Formula; Space group; System; Theory; Result
Ba2BrN2; C2/c, #15; -; BEEF-vdW; formation enthalpy -1.23 eV per atom
ScZrNi2 intermetallic; Fm-3m, #225; on the lattice of ScZrRu2; AM05; calculated energy gap 0.00 eV